Calculated properties

Ag$_{2}$Al (P2$_{1}$/m, no. 11), (010) face, film 8.9 angstroms in thickness by r²SCAN+SOC → average DOS within approximately ±0.2 eV of the Fermi level 0.291 states/eV per atom
PtNi3 (R-3m) by BEEF-vdW → average DOS within approximately ±0.2 eV of the Fermi level 1.524 states/eV per atom, average electron speed at the Fermi level 2.727 10⁵ m/s, spin polarisation in the vicinity of the Fermi level -77.24 %, max. atomic spin moment m$_{s}$ 0.711 μ_B
La$_{2}$ZnSi (P2$_{1}$/m, no. 11) by MACE-MPA-0 (machine-learned potential) → average volume per atom 26.6 Å³ per atom
YSc$_{2}$Pd$_{4}$In (R$\bar{3}$m, no. 166), (10$\bar{1}$0) face, film 4.0 angstroms in thickness by r2SCAN → E$_{vac}$ − E$_{F}$ 3.25 eV
HfMnAu$_{4}$ (P4/mmm, no. 123), (101) face, film 9.6 angstroms in thickness by MS-B86bl → average DOS within approximately ±0.2 eV of the Fermi level 0.511 states/eV per atom, spin polarisation in the vicinity of the Fermi level -11.94 %, max. atomic spin moment m$_{s}$ 4.201 μ_B
Ge$_{3}$Si (C2, no. 5) by LAK → computed widest DOS gap near the Fermi level E$_{F}$ 1.197 eV, computed E$_{LUMO}$ − E$_{HOMO}$ 1.197 eV
Pd$_{4}$Au$_{4}$Ag (I4/mmm, no. 139), (100) face, film 8.4 angstroms in thickness by EAM (force field) → surface formation energy 1.49 J m⁻²
Cr$_{4}$AuGeC$_{2}$ (P$\bar{6}$m2, no. 187), Sb substitutional on Cr (Sb$_{Cr}$) (site 2 of 2), substitution level 1/16 by PBEsol (remark: doubtful) → average DOS within approximately ±0.4 eV of the Fermi level 0.903 states/eV per atom, spin polarisation in the vicinity of the Fermi level 7.50 %, cell spin magnetic moment 3.755 μ_B, max. atomic spin moment m$_{s}$ 0.838 μ_B
Hf$_{2}$S (P6$_{3}$/mmc, no. 194), Ir substitutional on Hf (Ir$_{Hf}$), substitution level 1/16 by r²SCAN-L → average DOS within approximately ±0.4 eV of the Fermi level 0.433 states/eV per atom
NbIr, (101) film, about 9 Å thick, with V for the outermost Nb by vdW-DF2 → net magnetic moment μ 0.33 Bohr magnetons per atom
Hf$_{2}$WTiC$_{4}$ (R3m, no. 160), (11$\bar{2}$0) face, film 4.7 angstroms in thickness by r2SCAN → average nearest-neighbor distance 2.140 angstrom, slab thickness between the outermost nuclei 3.233 angstrom, closest atom–atom distance 2.042 angstrom
Ti$_{6}$C$_{2}$O (P4$_{2}$/mnm, no. 136), (001) face, film 13.7 angstroms in thickness by PBEsol → average DOS within approximately ±0.2 eV of the Fermi level 0.776 states/eV per atom
SiP (R3m, no. 160), nanosheet, 2 layers thick by HSE06+D3 → electron affinity 4.35 eV
SrCaU2O8 (P2/m) by MACE-MPA-0 (machine-learned potential) → arithmetic mean of the Voigt and Reuss shear moduli 53.64 GPa, VRH Young's modulus 143.0 GPa, maximum zone-centre vibrational frequency of the computational cell 672.0 1/cm, excess enthalpy over a mechanical mixture of R$\bar{3}$m SrUO$_{4}$ and R$\bar{3}$m CaUO$_{4}$ 6.218 meV atom⁻¹, Poisson's ratio (Voigt–Reuss–Hill average) 0.333, longitudinal wave velocity of the polycrystalline aggregate 5.373 km s⁻¹
CoPt$_{2}$Cu (I4/mmm, no. 139) by PBEsol → net magnetic moment μ 0.63 Bohr magnetons per atom
InGaSe$_{2}$ (Pmm2, no. 25) by HSE06+D3 → unit cell dimension a 3.889 angstrom, cell parameter along the b axis 16.80 angstrom, cell parameter along the c axis 6.780 angstrom, density ρ 5.133 g/cm³, average nearest-neighbor distance 2.511 angstrom, average spacing between adjacent layers 8.402 angstrom